Calculations on LaZrAs2 (R-3m) with DFT-PBEsol yield an elastic stiffness coefficient c13 of 76.59 GPa, an elastic stiffness coefficient c33 of 152.9 GPa, an elastic stiffness coefficient c44 of 83.44 GPa, a ħω_p (directional average) of 4.235 eV, an intraband plasma energy for polarisation parallel to the basal plane of 4.308 eV and a Drude ħω_p (c-axis component) of 4.085 eV.
With DFT-PBEsol, we obtain for LiBaScAs2 (I-4m2) an elastic stiffness coefficient c13 of 31.10 GPa, an elastic stiffness coefficient c33 of 57.79 GPa, an elastic stiffness coefficient c44 of 23.13 GPa, a νH of 0.262, a polycrystalline longitudinal elastic wave velocity vl of 4.124 km s⁻¹ and a polycrystalline shear wave velocity of 2.341 km s⁻¹.
Calculations on BaMgTl2Cl6 (R-3) with GAM yield an elastic stiffness coefficient c13 of 16.18 GPa, an elastic stiffness coefficient c33 of 28.19 GPa, an elastic stiffness coefficient c44 of 7.83 GPa, a νH of 0.351, a polycrystalline longitudinal elastic wave velocity vl of 2.858 km s⁻¹ and a polycrystalline shear wave velocity of 1.370 km s⁻¹.
With DFT-PBEsol, we obtain for Al2BPAs2 (P3m1) an elastic stiffness coefficient c13 of 47.93 GPa, an elastic stiffness coefficient c33 of 210.2 GPa, an elastic stiffness coefficient c44 of 39.92 GPa, a νH of 0.273, an empirical Vickers hardness estimate of 6.887 GPa and a polycrystalline longitudinal elastic wave velocity vl of 6.395 km s⁻¹.
With rVV10, we obtain for In2Ga2S3Se (P3m1) an elastic stiffness coefficient c13 of 13.24 GPa, an elastic stiffness coefficient c33 of 41.59 GPa, an elastic stiffness coefficient c44 of 8.23 GPa and a νH of 0.282.
With DFT-PBEsol, we obtain for LiYSeTe (P3m1) an elastic stiffness coefficient c13 of 21.95 GPa, an elastic stiffness coefficient c33 of 52.26 GPa, an elastic stiffness coefficient c44 of 3.71 GPa and a νH of 0.363.
Calculations on MnFe (P-6m2) with DFT-PBEsol yield an elastic stiffness coefficient c13 of 172.5 GPa, an elastic stiffness coefficient c33 of 638.2 GPa, an elastic stiffness coefficient c44 of 183.6 GPa, a νH of 0.261, a polycrystalline longitudinal elastic wave velocity vl of 7.841 km s⁻¹ and a polycrystalline shear wave velocity of 4.460 km s⁻¹.
Calculations on NaLaTe2 (R-3m) with DFT-PBEsol yield an elastic stiffness coefficient c13 of 18.95 GPa, an elastic stiffness coefficient c33 of 35.68 GPa, an elastic stiffness coefficient c44 of 15.91 GPa, a νH of 0.265, a polycrystalline longitudinal elastic wave velocity vl of 3.115 km s⁻¹ and a polycrystalline shear wave velocity of 1.760 km s⁻¹.